First-principles data

Q: What does PBE give for a neutral native Sc interstitial (Scᵢ) in cubic scandium(III) oxide (40-atom cell) (remark: doubtful)?
A: The total spin magnetic moment of the cell is 1 μB.

Task: estimate the LDA result for Zr at the Y position (Zr_Y) in y-YDS (1 in 8).
Answer: total spin magnetic moment of the cell 1 μB and largest on-site spin moment 0.714 μB

Q: What does PBE give for Sc9Al9S2N16 (P31m) (far pair)?
A: The total spin magnetic moment of the cell is 1.999 μB, the largest on-site spin moment is 0.193 μB and the energy change ΔE on forming the pair from isolated defects is -0.199 eV.

Q: What does PBE give for a neutral P vacancy in Al5PAs4 (R3m) (40-atom cell) (remark: doubtful: the moment doesn't fit the electron count, so bands are partly filled on this k-mesh)?
A: The total spin magnetic moment of the cell is 0.777 μB and the largest on-site spin moment is 0.043 μB.

Task: estimate the r2SCAN result for a neutral F vacancy (site 2 of 2) in Li2TiF6 (P42/mnm) (36-atom cell).
Answer: total spin magnetic moment of the cell 1 μB and largest on-site spin moment 0.342 μB

Q: What does PBE give for O at the F position (O_F) in chromium trifluoride (R3̄c) (1 in 24)?
A: The total spin magnetic moment of the cell is 23 μB and the largest on-site spin moment is 2.828 μB.

Task: estimate the PBE result for P at the Se position (P_Se) (next to 2 Mo and 1 W) in a sheet of MoW₂S₄Se₂ (1 in 6) (remark: doubtful: the moment doesn't fit the electron count, so bands are partly filled on this k-mesh).
Answer: total spin magnetic moment of the cell 0.532 μB and largest on-site spin moment 0.101 μB

Task: estimate the revPBE result for neutral H in an interstitial position (Hᵢ) in TaBiBa₂O₆ (Pm) (30-atom cell) (remark: doubtful: the moment doesn't fit the electron count, so bands are partly filled on this k-mesh).
Answer: total spin magnetic moment of the cell 0.667 μB and largest on-site spin moment 0.154 μB

Task: estimate the PBE result for a neutral Ge vacancy defect (v_Ge) in GeSi₂N₄ (Cc) (28-atom cell).
Answer: total spin magnetic moment of the cell 4 μB

Q: What does B3LYP give for As at the S position (As_S) (next to 1 Hg and 3 Mg) in ordered Mg₀.₅Hg₀.₅S (R3m) (1 in 14) (remark: doubtful)?
A: The total spin magnetic moment of the cell is 1 μB.

Q: What does PBE give for a neutral N vacancy defect (v_N) (next to 3 In and 3 Y) in In₂YN₃ (P3̄m1) (24-atom cell) (remark: doubtful: the moment doesn't fit the electron count, so bands are partly filled on this k-mesh)?
A: The total spin magnetic moment of the cell is 0.624 μB and the largest on-site spin moment is 0.033 μB.

Task: estimate the PBE result for Br at the S position (Br_S) (site 1 of 4) in CrKAs₂S₇ (C2) (1 in 21).
Answer: total spin magnetic moment of the cell 8.001 μB and largest on-site spin moment 2.481 μB